Simulation summary

Crystal & Space group & Theory & Result \\
\hline
AgO₈Ru₂Sr & C2/m, No. 12 & r2SCAN & plasma frequency 0.79 eV; root mean square (RMS) electron velocity on the Fermi surface 0.92 ×10⁵ m/s; bulk resistivity × electron mean free path 80.4 ×10⁻¹⁶ Ω m²; minimum plasma frequency 0.54 eV; maximum Drude plasma frequency 1.08 eV; resistivity–mean free path product along the best axis 45.9 ×10⁻¹⁶ Ω m² \\
La₄Sb₃Te & P2/c, No. 13 & r2SCAN+rVV10 & N_5d(EF) of La in states/(eV·La atom) 0.45; N_4f(EF) of La in states/(eV·La atom) 0.066; N_5s(EF) of Sb in states/(eV·Sb atom) 0.001; N_5p(EF) of Sb in states/(eV·Sb atom) 0.071; N_5s(EF) of Te in states/(eV·Te atom) 0.002; N_5p(EF) of Te in states/(eV·Te atom) 0.047 \\
Ac₃N₅Nb₂S₂ & I4/mmm, No. 139 & r2SCAN & average volume per atom 17.2 Å3/atom \\
Ca₂Cu₄GeP₃ & P4̄m2, No. 115 & r2SCAN & perceptual lightness L* 67; a* (CIELAB colour) 6; b* coordinate in CIELAB colour space -1; CIELAB chroma C* 6 \\